Q: What does r²SCAN+rVV10 give for Ba2ZnTaO6 (No. 225)?
A: The net magnetic moment μ is 0.10 Bohr magnetons per atom.

Task: estimate the PBE0 result for ZnHfF6 (Fm-3m).
Answer: optical permittivity ε_opt 1.99, lowest zone-center optical phonon frequency 16 cm-1 and highest zone-centre phonon wavenumber with the longitudinal-optical (LO) correction 670 cm-1

Task: estimate the r2SCAN result for Ba3Sn2SbO9 (No. 164).
Answer: reflectance difference between polarizations at 555 nm 1 points

Task: estimate the r2SCAN result for Ca3Sc4O8 (No. 166).
Answer: bulk elastic modulus 140 GPa

Task: estimate the r2SCAN result for Mg2Zr4Pt4Sn5 (No. 160).
Answer: shear elastic modulus 55 GPa and Young's modulus 141 GPa

Task: estimate the r2SCAN result for half-Heusler HfRhSb (F-43m).
Answer: net magnetic moment μ 0.00 Bohr magnetons per atom

Task: estimate the r2SCAN result for ScTiRuRh (No. 99).
Answer: theoretical band gap 0.00 eV

Task: estimate the r²SCAN+rVV10 result for InGeF6 (No. 148).
Answer: plasma frequency ωp along a 0.80 eV, b-axis plasma frequency 0.80 eV, ωp,c 0.88 eV and largest principal plasma frequency 0.88 eV